[HSE] W4Mo4Cr (Fmmm), (110) surface, 8.0 Å film: electron work function = 4.1 eV
[optPBE-vdW] intermetallic VPd₅ (Cmmm, orthorhombic), (100) surface plane, slab thickness = 3.8 Å: magnetic moment per atom = 0.2 μ_B/atom
[LDA] fcc H₂Pu (remark: not the ground state): mean density of states in a window of roughly ±0.4 eV centred on EF = 1.843 states/eV per atom, spin polarization near the Fermi level = 84.18 %, largest local magnetic moment (spin contribution) = 4.210 μ_B
[GGA-PBEsol] Ge₃Si₃Ta₂Ti (C2, monoclinic), (001) surface plane, slab thickness = 20.0 Å: surface formation energy = 2.4 J/m^2